{"formula": "HgBa2TeO6", "sg": "C2/m, no. 12", "xc": "DFT (r2SCAN)", "formation energy [eV/atom]": -1.93}
{"formula": "WOF3", "sg": "P212121, no. 19", "xc": "r2SCAN+U", "bulk modulus [GPa]": 37}
{"formula": "TaNbSn", "sg": "I4mm", "xc": "DFT (r2SCAN)", "mean interband ε2 from 800 to 2500 nm": 29}
{"formula": "C19H24N4O3", "sg": "P1, no. 1", "xc": "r2SCAN+rVV10", "mean electron effective mass [m_e]": 3.00}
{"formula": "Pd5CeGe3", "sg": "Pnma, no. 62", "xc": "DFT (r2SCAN)", "electrons per atom (filled shells, Ce 5d)": 2.1, "band centre from the Fermi level (filled shells, Ce 5d) [eV]": -2.79, "electrons per atom (filled shells, Ce 4f)": 1.2, "band centre from the Fermi level (filled shells, Ce 4f) [eV]": -0.36, "electrons per atom (filled shells, Pd 4d)": 9.3, "band centre from the Fermi level (filled shells, Pd 4d) [eV]": -3.52}
{"formula": "Pr4O8PCl", "sg": "Pmn21, no. 31", "xc": "DFT (r2SCAN)", "electrons per atom (filled shells, Pr 5d)": 1.2, "band centre from the valence band top (filled shells, Pr 5d) [eV]": -1.89, "electrons per atom (filled shells, P 3p)": 1.1, "band centre from the valence band top (filled shells, P 3p) [eV]": -5.18, "electrons per atom (filled shells, O 2p)": 4.9, "band centre from the valence band top (filled shells, O 2p) [eV]": -1.81}
{"formula": "GaZnRhSc", "sg": "F-43m, no. 216", "xc": "DFT (r2SCAN)", "wavelength (dip in reflectance) [nm]": 410, "reflectance (dip in reflectance) [%]": 35}
{"formula": "CuNi(CN)4", "sg": "Cmcm", "xc": "r2SCAN+rVV10", "formation energy [eV/atom]": 0.38}